r²SCAN+rVV10 gives niobium disulfide [R-3m] an average volume per atom of 20 A^3/atom. HSE06 with spin–orbit coupling gives ordered Sc2Se2.5S0.5 [C2/m] a carrier concentration n = p in the undoped material at room temperature of 8.3e+15 per cm³, a carrier concentration n = p in the undoped material at 600 K of 1.2e+18 per cm³ and a carrier concentration n = p in the undoped material at 900 K of 8.2e+18 per cm³.